GGA-PBEsol predicts that ordered Al0.6Ga0.4Sb0.4As0.6 in Cm has an average volume per atom of 25.0 Å^3/atom.